clean Cu(111) vs. amorphous HfO2 with 6.7 OH/nm², initial uptake of (cyclopentadienyl)trimethoxohafnium after the inhibitor bis(dimethylamino)dimethylsilane (100 Pa; a full layer wherever it stays), P_prec = 10 Pa; transition-state theory on r2SCAN+rVV10 (no better than guessing on published processes) (remark: this method missed its lab check on sticking probabilities; first steps on ideal surfaces, not a film's selectivity; one patch of a glass that a learned potential made; the limits are for a further step that takes 1 s or no time; this approach missed its lab check on selectivity; uptake on HfO2 is rough); minimum log10 ratio of the uptake rate on Cu(111) to that on HfO2 at 150 °C: 9.4; minimum log10 ratio of the uptake rate on Cu(111) to that on HfO2 at 250 °C: 6.0; minimum log10 ratio of the uptake rate on Cu(111) to that on HfO2 at 350 °C: 4.6; maximum log10 ratio of uptake rates, Cu(111) over HfO2, at 150 °C (upper bound): 11.0; maximum log10 ratio of uptake rates, Cu(111) over HfO2, at 250 °C (upper bound): 9.8; maximum log10 ratio of uptake rates, Cu(111) over HfO2, at 350 °C (upper bound): 8.8